First-principles data

We ran LDA on zinc blende ZnO with Li on 25% of the cation sites and Sc on 25% of the cation sites (stress-free, one quasi-random Zn24Li12Sc12O48 cell) (remark: not checked against measurements) and found that its unit-cell parameter a is 4.515 Å.
When the band of the bend of CH bonded to two C and Hf (the 5th highest in wavenumber of 5 such; 3 modes per cell) at the reacting site before the step O-H* + O-Hf(C5H5)(NMe2)2* → (O)2Hf(C5H5)(NMe2)* + HNMe2 (earlier: HfCp(NMe2)3 binds at O-H and loses NMe2 as HNMe2) on amorphous SiO2 with 4.1 OH per nm² (1.5 nm² cell) is calculated with r2SCAN+rVV10 (remark: such values missed their lab check in r2SCAN+rVV10; one small patch, and a learned potential made the glass), the harmonic freq. (intensity-weighted avg.) is 822 cm⁻¹ and the harmonic wavenumber after deuteration (H → D) is 633 cm⁻¹.
When vacant O site in amorphous In–Ga oxide (In:Ga = 3:1) (180-atom supercell, sample 4, E_F at the CBM, referenced to ½O2) is calculated with HSE06 (relaxed in HSE06) (remark: a learned potential made the glass; not checked against measurements), the ΔE_f of the most stable configuration among the sites, q = +2 is 1.39 eV and the ΔE_f of the most stable configuration among the sites, q = 0 is 2.10 eV.
When the reaction CH3NCCH2* → CH3N* + CH2C* on Ru/Si-terminated CsCl-type RuSi(110) is calculated with r2SCAN+rVV10//rev-vdW-DF2 (remark: not checked against measurements), the surface reaction energy ΔE, each adsorbate in its own cell is -0.51 eV.